KLaPuCl6 (space group P-31c) | r2SCAN+rVV10 shifted to the HSE06 gap | refractive index at 589 nm (across c) 2.43 | refractive index at 589 nm (along c) 1.71
B2FeMnO6 (space group P-1) | r2SCAN+U shifted to the HSE06 gap | refractive index at 589 nm (at 49° from b) 2.06 | refractive index at 589 nm (at 23° from c) 2.16 | refractive index at 589 nm (at 29° from a) 2.30
GaMo2O8Rb (space group P-3m1) | r2SCAN shifted to the HSE06 gap | refractive index at 589 nm (across c) 1.86 | refractive index at 589 nm (along c) 1.89
BaOSrTe (space group Cmcm) | r2SCAN+rVV10 shifted to the HSE06 gap | refractive index at 589 nm (along a) 2.30 | refractive index at 589 nm (along b) 2.25 | refractive index at 589 nm (along c) 2.31
AlCu4In3Se8 (space group P1) | r2SCAN shifted to the HSE06 gap | refractive index at 589 nm (at 33° from b) 3.07 | refractive index at 589 nm (at 42° from c) 3.13 | refractive index at 589 nm (at 9° from a) 3.13
Li4O6SbY (space group C2) | r2SCAN shifted to the HSE06 gap | refractive index at 589 nm (nearly perpendicular to the ab plane) 1.79 | refractive index at 589 nm (at 4° from a) 1.83 | refractive index at 589 nm (along b) 1.84
KNaNbOF5 (space group P4/nmm) | r2SCAN shifted to the HSE06 gap | refractive index at 589 nm (across c) 1.45 | refractive index at 589 nm (along c) 1.59
Cl2S2Y (space group P-1) | r2SCAN+rVV10 shifted to the HSE06 gap | refractive index at 589 nm (at 30° from b) 1.97 | refractive index at 589 nm (at 32° from a) 2.15 | refractive index at 589 nm (at 45° from c) 2.35